Relaxed structures from a DFT study of Pb on Ge's site at the Lomer edge dislocation in Ge (Fd-3m)

They can include metastable forms and reference structures, such as a clean host or a free molecule. Learned potentials proposed many of the starting structures, and made any amorphous part.

The defect in the dipole's cell (Ge559Pb, charge +2), relaxed in r2SCAN:
560
Lattice="19.962 -20.1924 -2.0262 19.9653 20.1924 1.9898 0 0 16.0607" pbc="T T T"
Ge 20.052 -18.033 -0.018
Ge 22.156 -16.592 -0.022
Ge 18.18 -16.538 -0.018
Ge 20.499 -12.268 -0.022
Ge 24.498 -12.281 -0.019
Ge 16.6 -12.203 -0.017
Ge 12.664 -12.076 -0.014
Ge 26.561 -10.863 -0.016
Ge 10.646 -10.76 -0.009
Ge 14.673 -10.76 -0.016
Ge 18.572 -10.787 -0.019
Ge 22.505 -10.818 -0.024
Ge 8.639 -6.777 -0.006
Ge 12.639 -6.775 -0.013
Ge 16.522 -6.608 -0.017
Ge 20.4 -6.485 -0.024
Ge 24.431 -6.446 -0.026
Ge 28.559 -6.298 -0.031
Ge 32.662 -6.299 -0.033
Ge 10.64 -5.483 -0.008
Ge 6.772 -5.272 -0.005
Ge 14.511 -5.269 -0.011
Ge 18.361 -5.052 -0.02
Ge 22.341 -5.025 -0.024
Ge 34.818 -4.951 -0.028
Ge 26.402 -4.948 -0.024
Ge 30.61 -4.75 -0.004
Ge 9.393 -1.32 -0.008
Ge 11.885 -1.32 -0.006
Ge 5.636 -0.826 -0.002
Ge 15.642 -0.825 -0.015
Ge 1.607 -0.745 0.001
Ge 19.679 -0.743 -0.019
Ge 23.724 -0.683 -0.022
Ge 37.497 -0.685 -0.034
Ge 27.808 -0.517 -0.008
Ge 33.42 -0.518 -0.013
Ge 19.684 -19.44 1.988
Ge 22.338 -15.161 1.988
Ge 18.369 -15.121 1.988
Ge 20.405 -13.692 1.986
Ge 24.425 -13.744 1.986
Ge 16.529 -13.572 1.991
Ge 10.642 -9.424 1.998
Ge 14.67 -9.42 1.991
Ge 18.573 -9.393 1.988
Ge 22.508 -9.365 1.983
Ge 26.574 -9.342 1.98
Ge 30.609 -9.333 1.978
Ge 8.624 -8.107 2.003
Ge 12.662 -8.105 1.996
Ge 16.6 -7.977 1.991
Ge 20.5 -7.912 1.985
Ge 24.507 -7.914 1.982
Ge 28.585 -7.821 1.978
Ge 10.639 -4.182 1.999
Ge 6.863 -3.911 2.002
Ge 14.415 -3.91 1.995
Ge 18.167 -3.636 1.986
Ge 22.156 -3.591 1.983
Ge 26.273 -3.483 1.982
Ge 34.951 -3.487 1.978
Ge 30.614 -3.229 1.998
Ge 8.865 -2.608 1.999
Ge 12.413 -2.609 2.002
Ge 5.187 -2.223 2.005
Ge 16.094 -2.22 1.993
Ge 20.05 -2.15 1.989
Ge 24.074 -2.101 1.986
Ge 37.147 -2.102 1.973
Ge 28.241 -1.953 1.984
Ge 32.984 -1.954 1.979
Ge 8.274 1.966 2.002
Ge 13.008 1.965 1.997
Ge 4.109 2.109 2.006
Ge 17.177 2.108 1.993
Ge 21.201 2.157 1.989
Ge 25.15 2.237 1.991
Ge 36.076 2.24 1.98
Ge 28.841 2.621 1.979
Ge 32.387 2.621 1.981
Ge 10.639 3.236 1.999
Ge 6.304 3.492 2.002
Ge 14.979 3.49 1.998
Ge 19.096 3.596 1.996
Ge 23.08 3.65 1.995
Ge 26.837 3.919 1.984
Ge 34.391 3.92 1.977
Ge 30.615 4.195 1.982
Ge 8.62 7.823 2.001
Ge 12.669 7.822 1.999
Ge 16.754 7.907 2.002
Ge 20.754 7.918 1.993
Ge 24.654 7.985 1.988
Ge 28.591 8.115 1.982
Ge 10.644 9.334 1.999
Ge 14.69 9.327 2.006
Ge 18.746 9.368 1.997
Ge 22.681 9.4 1.991
Ge 26.584 9.429 1.988
Ge 24.726 13.581 1.988
Ge 16.827 13.741 1.996
Ge 20.853 13.702 1.993
Ge 22.89 15.135 1.991
Ge 18.914 15.163 1.993
Ge 20.05 -18.035 3.996
Ge 22.153 -16.595 3.992
Ge 18.18 -16.538 3.992
Ge 20.501 -12.267 3.994
Ge 24.506 -12.272 3.99
Ge 16.601 -12.202 3.998
Ge 12.664 -12.075 4.002
Ge 10.646 -10.759 4.007
Ge 14.674 -10.759 3.999
Ge 18.574 -10.786 3.996
Ge 22.508 -10.816 3.991
Ge 26.573 -10.845 3.989
Ge 8.639 -6.777 4.01
Ge 12.64 -6.775 4.003
Ge 16.523 -6.608 3.998
Ge 20.401 -6.485 3.992
Ge 24.434 -6.445 3.989
Ge 28.562 -6.302 3.988
Ge 32.66 -6.304 3.985
Ge 10.64 -5.483 4.007
Ge 6.771 -5.272 4.01
Ge 14.511 -5.27 4.004
Ge 18.362 -5.052 3.996
Ge 22.343 -5.025 3.992
Ge 34.815 -4.951 3.984
Ge 26.405 -4.948 3.989
Ge 30.611 -4.768 3.986
Ge 9.392 -1.32 4.006
Ge 11.885 -1.321 4.009
Ge 5.635 -0.827 4.013
Ge 15.643 -0.826 3.999
Ge 1.605 -0.746 4.015
Ge 19.68 -0.744 3.995
Ge 23.727 -0.684 3.992
Ge 37.495 -0.685 3.98
Ge 27.831 -0.538 3.989
Ge 33.396 -0.538 3.984
Ge 7.862 0.549 4.01
Ge 13.417 0.549 4.004
Ge 3.76 0.692 4.013
Ge 17.524 0.691 4.001
Ge 21.571 0.751 3.998
Ge 25.605 0.837 3.994
Ge 35.624 0.838 3.981
Ge 29.367 1.329 3.985
Ge 31.862 1.329 3.987
Ge 10.643 4.771 4.008
Ge 6.438 4.954 4.01
Ge 14.849 4.952 4.005
Ge 18.913 5.028 4.004
Ge 22.887 5.065 3.998
Ge 26.742 5.28 3.99
Ge 34.482 5.282 3.984
Ge 30.613 5.497 3.987
Ge 8.593 6.306 4.008
Ge 12.692 6.304 4.006
Ge 16.824 6.444 4.009
Ge 20.849 6.494 4.003
Ge 24.73 6.616 3.996
Ge 28.612 6.786 3.991
Ge 32.615 6.788 3.985
Ge 14.681 10.847 4.003
Ge 18.746 10.822 4.003
Ge 22.68 10.794 3.998
Ge 26.58 10.769 3.995
Ge 24.652 12.211 3.996
Ge 16.747 12.274 4.003
Ge 20.753 12.275 4
Ge 12.669 12.37 4.001
Ge 19.098 16.597 4.001
Ge 23.079 16.551 3.999
Ge 21.203 18.04 3.997
Ge 19.685 -19.441 6.004
Ge 22.337 -15.161 5.998
Ge 18.365 -15.126 6.003
Ge 20.402 -13.695 6
Ge 24.424 -13.744 5.993
Ge 16.528 -13.573 6.005
Ge 10.642 -9.424 6.013
Ge 14.67 -9.42 6.006
Ge 18.573 -9.393 6.004
Ge 22.509 -9.364 5.998
Ge 26.574 -9.342 5.997
Ge 30.609 -9.333 5.996
Ge 8.625 -8.107 6.018
Ge 12.662 -8.105 6.012
Ge 16.6 -7.977 6.007
Ge 20.5 -7.912 6.001
Ge 24.507 -7.913 5.997
Ge 28.585 -7.821 5.998
Ge 10.639 -4.182 6.014
Ge 6.863 -3.911 6.018
Ge 14.415 -3.91 6.01
Ge 18.167 -3.636 6.001
Ge 22.156 -3.591 5.998
Ge 26.272 -3.483 5.995
Ge 34.951 -3.487 5.991
Ge 30.614 -3.229 5.975
Ge 8.865 -2.608 6.014
Ge 12.413 -2.609 6.017
Ge 5.187 -2.223 6.02
Ge 16.094 -2.22 6.008
Ge 20.05 -2.15 6.005
Ge 24.074 -2.1 6.001
Ge 37.146 -2.102 5.988
Ge 28.241 -1.954 5.994
Ge 32.984 -1.954 5.989
Ge 8.274 1.964 6.017
Ge 13.008 1.964 6.011
Ge 4.108 2.109 6.02
Ge 17.177 2.107 6.008
Ge 21.203 2.155 6.004
Ge 25.15 2.237 5.995
Ge 36.075 2.24 5.983
Ge 28.842 2.62 5.991
Ge 32.387 2.62 5.993
Ge 10.639 3.235 6.014
Ge 6.304 3.491 6.016
Ge 14.979 3.489 6.013
Ge 19.098 3.593 6.011
Ge 23.08 3.649 6.005
Ge 26.837 3.919 5.998
Ge 34.391 3.92 5.99
Ge 30.615 4.194 5.992
Ge 8.622 7.827 6.014
Ge 12.668 7.826 6.013
Ge 16.746 7.917 6.012
Ge 20.753 7.919 6.009
Ge 24.653 7.986 6.002
Ge 28.591 8.115 5.998
Ge 10.645 9.338 6.013
Ge 14.678 9.344 6.012
Ge 18.744 9.37 6.011
Ge 22.68 9.401 6.006
Ge 26.583 9.43 6.003
Ge 24.725 13.581 6.004
Ge 16.824 13.742 6.011
Ge 20.851 13.702 6.009
Ge 22.889 15.135 6.006
Ge 18.912 15.163 6.008
Ge 20.051 -18.034 8.011
Ge 22.155 -16.592 8.007
Ge 18.176 -16.542 8.01
Ge 20.499 -12.269 8.008
Ge 24.498 -12.282 7.999
Ge 16.6 -12.204 8.013
Ge 12.663 -12.077 8.017
Ge 26.561 -10.863 7.994
Ge 10.646 -10.761 8.021
Ge 14.672 -10.76 8.014
Ge 18.572 -10.788 8.011
Ge 22.505 -10.819 8.004
Ge 8.639 -6.777 8.025
Ge 12.639 -6.775 8.018
Ge 16.522 -6.607 8.013
Ge 20.4 -6.485 8.007
Ge 24.431 -6.446 8.004
Ge 28.559 -6.298 8.007
Ge 32.662 -6.3 8.005
Ge 10.64 -5.483 8.023
Ge 6.772 -5.271 8.025
Ge 14.511 -5.269 8.019
Ge 18.361 -5.052 8.011
Ge 22.341 -5.025 8.007
Ge 34.818 -4.951 7.997
Ge 26.401 -4.948 8.002
Ge 30.609 -4.75 7.976
Ge 9.393 -1.32 8.021
Ge 11.885 -1.321 8.024
Ge 5.636 -0.827 8.028
Ge 15.642 -0.825 8.014
Ge 1.607 -0.745 8.03
Ge 19.679 -0.744 8.01
Ge 23.725 -0.684 8.007
Ge 37.497 -0.685 7.995
Ge 27.808 -0.517 7.986
Ge 33.419 -0.518 7.981
Ge 7.863 0.549 8.025
Ge 13.417 0.549 8.019
Ge 3.761 0.692 8.028
Ge 17.523 0.691 8.016
Ge 21.57 0.75 8.014
Ge 25.594 0.847 8
Ge 35.634 0.848 7.987
Ge 29.367 1.33 7.997
Ge 31.863 1.33 7.999
Ge 10.643 4.771 8.02
Ge 6.437 4.954 8.023
Ge 14.849 4.952 8.019
Ge 18.914 5.027 8.015
Ge 22.89 5.061 8.013
Ge 26.742 5.278 8.004
Ge 34.482 5.281 7.998
Ge 30.613 5.494 8
Ge 8.593 6.305 8.021
Ge 12.692 6.304 8.019
Ge 16.825 6.443 8.015
Ge 20.852 6.491 8.017
Ge 24.73 6.616 8.01
Ge 28.613 6.784 8.006
Ge 32.614 6.786 7.999
Ge 14.681 10.847 8.02
Ge 18.746 10.822 8.018
Ge 22.68 10.794 8.013
Ge 26.58 10.769 8.01
Ge 24.652 12.211 8.011
Ge 16.747 12.274 8.018
Ge 20.753 12.275 8.016
Ge 12.669 12.371 8.022
Ge 19.098 16.597 8.016
Ge 23.079 16.551 8.014
Ge 21.202 18.04 8.012
Ge 30.61 -3.087 9.867
Ge 19.683 -19.44 10.019
Ge 22.339 -15.16 10.015
Ge 18.365 -15.126 10.018
Ge 20.403 -13.695 10.015
Ge 24.426 -13.742 10.012
Ge 16.528 -13.573 10.021
Ge 10.642 -9.425 10.028
Ge 14.668 -9.421 10.021
Ge 18.57 -9.394 10.018
Ge 22.503 -9.367 10.012
Ge 26.556 -9.367 9.996
Ge 30.608 -9.34 10.011
Ge 8.625 -8.107 10.033
Ge 12.661 -8.106 10.026
Ge 16.598 -7.978 10.021
Ge 20.496 -7.912 10.015
Ge 24.501 -7.917 10.011
Ge 28.556 -7.858 9.992
Ge 10.639 -4.182 10.03
Ge 6.864 -3.911 10.033
Ge 14.414 -3.909 10.026
Ge 18.166 -3.636 10.016
Ge 22.155 -3.59 10.013
Ge 26.275 -3.486 10.008
Ge 34.946 -3.49 10.004
Ge 8.866 -2.608 10.029
Ge 12.412 -2.608 10.032
Ge 5.188 -2.222 10.035
Ge 16.093 -2.219 10.023
Ge 20.05 -2.149 10.019
Ge 24.076 -2.101 10.016
Ge 37.143 -2.103 10.003
Ge 28.223 -1.921 9.984
Ge 32.998 -1.923 9.979
Ge 8.274 1.965 10.032
Ge 13.008 1.965 10.027
Ge 4.108 2.109 10.036
Ge 17.177 2.107 10.023
Ge 21.202 2.156 10.019
Ge 25.156 2.232 10.015
Ge 36.07 2.234 10.003
Ge 28.841 2.619 10.005
Ge 32.388 2.618 10.008
Ge 10.639 3.236 10.029
Ge 6.303 3.492 10.031
Ge 14.979 3.489 10.027
Ge 19.096 3.596 10.025
Ge 23.083 3.646 10.023
Ge 26.838 3.918 10.013
Ge 34.391 3.92 10.005
Ge 30.615 4.192 10.008
Ge 8.62 7.823 10.028
Ge 12.669 7.821 10.026
Ge 16.755 7.906 10.021
Ge 20.755 7.918 10.023
Ge 24.654 7.984 10.017
Ge 28.591 8.113 10.013
Ge 10.644 9.333 10.027
Ge 14.69 9.326 10.016
Ge 18.747 9.368 10.025
Ge 22.682 9.4 10.02
Ge 26.584 9.429 10.018
Ge 24.726 13.581 10.019
Ge 16.826 13.741 10.026
Ge 20.852 13.702 10.024
Ge 22.89 15.135 10.021
Ge 18.913 15.163 10.023
Ge 20.051 -18.034 12.027
Ge 22.155 -16.592 12.023
Ge 18.177 -16.541 12.025
Ge 20.499 -12.269 12.024
Ge 24.502 -12.276 12.02
Ge 16.6 -12.203 12.028
Ge 12.663 -12.077 12.032
Ge 26.567 -10.853 12.019
Ge 10.646 -10.76 12.037
Ge 14.673 -10.76 12.03
Ge 18.572 -10.787 12.026
Ge 22.506 -10.818 12.021
Ge 8.641 -6.777 12.04
Ge 12.638 -6.776 12.033
Ge 16.516 -6.608 12.028
Ge 20.385 -6.486 12.022
Ge 24.396 -6.448 12.019
Ge 28.422 -6.407 12.018
Ge 32.798 -6.413 12.015
Ge 10.64 -5.483 12.038
Ge 6.776 -5.271 12.04
Ge 14.507 -5.269 12.034
Ge 18.352 -5.052 12.026
Ge 22.319 -5.025 12.022
Ge 26.358 -4.957 12.019
Ge 34.861 -4.961 12.014
Pb 30.612 -4.752 12.015
Ge 9.392 -1.32 12.037
Ge 11.885 -1.32 12.039
Ge 5.635 -0.826 12.043
Ge 15.643 -0.825 12.03
Ge 1.605 -0.745 12.046
Ge 19.681 -0.744 12.026
Ge 23.728 -0.684 12.023
Ge 37.493 -0.685 12.011
Ge 27.835 -0.532 12.02
Ge 33.391 -0.533 12.014
Ge 7.862 0.55 12.04
Ge 13.417 0.549 12.035
Ge 3.76 0.692 12.043
Ge 17.524 0.692 12.032
Ge 21.572 0.751 12.028
Ge 25.606 0.837 12.024
Ge 35.621 0.838 12.011
Ge 29.368 1.335 12.015
Ge 31.861 1.335 12.018
Ge 10.643 4.772 12.037
Ge 6.437 4.954 12.039
Ge 14.85 4.951 12.034
Ge 18.912 5.029 12.032
Ge 22.89 5.061 12.028
Ge 26.742 5.277 12.02
Ge 34.482 5.279 12.014
Ge 30.613 5.492 12.017
Ge 8.592 6.305 12.037
Ge 12.693 6.303 12.035
Ge 16.823 6.446 12.034
Ge 20.851 6.492 12.032
Ge 24.73 6.615 12.026
Ge 28.613 6.783 12.021
Ge 32.614 6.785 12.015
Ge 14.7 10.821 12.018
Ge 18.751 10.82 12.032
Ge 22.683 10.793 12.028
Ge 26.582 10.768 12.025
Ge 24.654 12.211 12.026
Ge 12.698 12.33 12.014
Ge 16.753 12.271 12.032
Ge 20.757 12.274 12.03
Ge 19.099 16.598 12.031
Ge 23.08 16.552 12.029
Ge 21.203 18.041 12.027
Ge 19.686 -19.44 14.034
Ge 22.339 -15.16 14.031
Ge 18.365 -15.126 14.034
Ge 20.403 -13.695 14.031
Ge 24.426 -13.741 14.029
Ge 16.529 -13.573 14.036
Ge 10.642 -9.424 14.043
Ge 14.668 -9.421 14.036
Ge 18.57 -9.394 14.034
Ge 22.504 -9.366 14.029
Ge 26.556 -9.367 14.042
Ge 30.608 -9.34 14.023
Ge 8.625 -8.107 14.048
Ge 12.661 -8.105 14.042
Ge 16.598 -7.977 14.037
Ge 20.496 -7.912 14.031
Ge 24.501 -7.916 14.028
Ge 28.556 -7.857 14.044
Ge 10.639 -4.182 14.045
Ge 6.864 -3.91 14.048
Ge 14.414 -3.909 14.041
Ge 18.166 -3.636 14.032
Ge 22.155 -3.59 14.029
Ge 26.275 -3.486 14.029
Ge 34.947 -3.49 14.025
Ge 8.866 -2.607 14.044
Ge 12.413 -2.608 14.047
Ge 16.093 -2.219 14.039
Ge 20.049 -2.148 14.036
Ge 24.076 -2.1 14.031
Ge 37.144 -2.103 14.018
Ge 8.274 1.966 14.047
Ge 13.008 1.965 14.042
Ge 17.177 2.108 14.038
Ge 21.202 2.156 14.035
Ge 25.156 2.232 14.031
Ge 36.07 2.234 14.02
Ge 28.841 2.619 14.025
Ge 32.388 2.619 14.028
Ge 10.639 3.236 14.044
Ge 6.304 3.493 14.046
Ge 14.979 3.49 14.043
Ge 19.097 3.596 14.041
Ge 23.083 3.646 14.038
Ge 26.838 3.918 14.03
Ge 34.391 3.92 14.023
Ge 30.615 4.193 14.026
Ge 8.62 7.823 14.045
Ge 12.67 7.821 14.043
Ge 16.75 7.912 14.042
Ge 20.754 7.918 14.039
Ge 24.654 7.985 14.033
Ge 28.591 8.113 14.028
Ge 10.644 9.329 14.043
Ge 14.683 9.336 14.042
Ge 18.746 9.369 14.041
Ge 22.681 9.4 14.036
Ge 26.584 9.429 14.033
Ge 24.732 13.58 14.034
Ge 16.861 13.739 14.041
Ge 20.868 13.7 14.039
Ge 22.899 15.135 14.036
Ge 18.935 15.163 14.038
Ge 5.188 -2.222 14.051
Ge 28.224 -1.921 14.055
Ge 33 -1.922 14.05
Ge 4.108 2.109 14.051
Ge 30.613 -3.088 14.165
Ge 17.523 0.692 16.047
Ge 21.569 0.751 16.044
Ge 25.594 0.847 16.049
Ge 35.635 0.848 16.036
Ge 29.367 1.33 16.034
Ge 31.863 1.33 16.036
Ge 18.912 5.029 16.048
Ge 22.89 5.061 16.043
Ge 26.742 5.278 16.036
Ge 34.482 5.281 16.03
Ge 30.613 5.494 16.033
Ge 20.851 6.492 16.048
Ge 24.73 6.616 16.042
Ge 28.613 6.784 16.037
Ge 32.615 6.786 16.03
Ge 18.751 10.82 16.05
Ge 22.683 10.793 16.044
Ge 26.581 10.768 16.04
Ge 24.654 12.211 16.041
Ge 20.757 12.274 16.046
Ge 19.1 16.598 16.047
Ge 23.08 16.552 16.045
Ge 21.203 18.041 16.043
Ge 7.863 0.55 16.055
Ge 13.416 0.55 16.05
Ge 3.761 0.693 16.059
Ge 10.643 4.772 16.052
Ge 6.437 4.954 16.055
Ge 14.85 4.952 16.05
Ge 8.592 6.305 16.053
Ge 12.693 6.304 16.051
Ge 16.823 6.446 16.051
Ge 14.699 10.823 16.065
Ge 12.696 12.333 16.069
Ge 16.753 12.272 16.05
